We ran r²SCAN on interstitial B at the coincidence interface of tetragonal MoSi2(110) with N-terminated wurtzite AlN(000-1) (areal solute density 1/0.71 nm⁻², commensurate 4:9 surface cells, θ = 0.1°, ε(AlN) = -2.8%, -3.1%) (remark: not checked against measurements; an idealized interface, with no sites tried inside the AlN; the fracture surfaces are metastable; the conductor would break within itself first) and found that its energy to move a solute from an interstitial site in bulk MoSi2 to the MoSi2 fracture surface (negative if bound) is -2.74 eV.
We ran r²SCAN on interstitial B at the coincidence interface of tetragonal MoSi2(110) with Ta-terminated WC-type TaN(0001) (one solute atom per 0.71 nm², matched at 4:9 surface cells, rotated by 0.1°, TaN strained by 2.8% and 2.5%) (remark: not checked against measurements; an idealized interface, with no sites tried inside the TaN; the host has moments that may be an artifact; the conductor would break within itself first) and found that its energy to move a solute from an interstitial site in bulk MoSi2 to the MoSi2 fracture surface (negative if bound) is -1.54 eV.